Calculated properties

When Y3ZrO (Pm-3m) is calculated with r²SCAN, the interband ε2 (0.5 eV) is 38, the interband ε2 (0.75 eV) is 32, the interband ε2 (1 eV) is 30, the interband ε2 (1.25 eV) is 28, the interband ε2 (1.5 eV) is 21 and the interband ε2 (2 eV) is 16. We ran r²SCAN on Ca3CuSi3 (#12) and found that its interband ε2 (0.5 eV) is 13, its interband ε2 (0.75 eV) is 8.6, its interband ε2 (1 eV) is 11, its interband ε2 (1.25 eV) is 10, its interband ε2 (1.5 eV) is 8.9 and its interband ε2 (2 eV) is 13. We ran r²SCAN on Eu2O2S (#164) and found that its interband ε2 (3 eV) is 0.78 and its interband ε2 (5 eV) is 2.8. When Au8Al2Sn (C2/m) is calculated with r²SCAN, the interband ε2 (3 eV) is 7.9 and the interband ε2 (5 eV) is 4.7. When Ba2CaTe2 (#127) is calculated with r2SCAN+rVV10, the interband ε2 (0.5 eV) is 7.1, the interband ε2 (0.75 eV) is 9.0, the interband ε2 (1 eV) is 9.9, the interband ε2 (1.25 eV) is 11, the interband ε2 (1.5 eV) is 7.8 and the interband ε2 (2 eV) is 4.9. We ran r²SCAN on Cu2TiSn (P63/mmc) and found that its interband ε2 (3 eV) is 13 and its interband ε2 (5 eV) is 12. When MgMoSn4 (#140) is calculated with r²SCAN, the interband ε2 (0.5 eV) is 68, the interband ε2 (0.75 eV) is 23, the interband ε2 (1 eV) is 12, the interband ε2 (1.25 eV) is 13, the interband ε2 (1.5 eV) is 9.7 and the interband ε2 (2 eV) is 20. We ran r²SCAN on Lu5In3O (I4/mcm) and found that its interband ε2 (0.5 eV) is 26, its interband ε2 (0.75 eV) is 39, its interband ε2 (1 eV) is 43, its interband ε2 (1.25 eV) is 44, its interband ε2 (1.5 eV) is 28 and its interband ε2 (2 eV) is 17. When Y6NiSe3S2 (#12) is calculated with r²SCAN, the interband ε2 (3 eV) is 5.2 and the interband ε2 (5 eV) is 5.9. When YHf4Zn5 (P4/mmm) is calculated with r²SCAN, the interband ε2 (3 eV) is 14 and the interband ε2 (5 eV) is 7.2. When Y2ZrIn (#123) is calculated with r²SCAN, the interband ε2 (0.5 eV) is 54, the interband ε2 (0.75 eV) is 39, the interband ε2 (1 eV) is 33, the interband ε2 (1.25 eV) is 27, the interband ε2 (1.5 eV) is 21 and the interband ε2 (2 eV) is 16. When YRhIn (#189) is calculated with r²SCAN, the interband ε2 (0.5 eV) is 102, the interband ε2 (0.75 eV) is 63, the interband ε2 (1 eV) is 33, the interband ε2 (1.25 eV) is 26, the interband ε2 (1.5 eV) is 18 and the interband ε2 (2 eV) is 14.